DFT results

* Ga2MnWO8 in Cmmm, neutral H interstitial, 24-atom cell, from the pure elements: r2SCAN formation energy -0.7 eV
* SrMg3Cu in P21/m, neutral Sr vacancy, 60-atom cell, from the pure elements: PET-OMat-S (machine-learned potential) formation energy 1.8 eV
* Ca₃YHf₂As₆ in C2/m, neutral Va(Hf) defect, 36-atom cell, from the pure elements: vdW-DF-cx (remark: doubtful: it includes the strain energy of another functional's geometry) formation energy 6.1 eV
* ScAu₄Zn₃ in P4/mmm, neutral Va(Zn) defect (site 3 of 3), 32-atom cell, from the pure elements: HSE06 (remark: doubtful: it includes the strain energy of another functional's geometry) formation energy 0.7 eV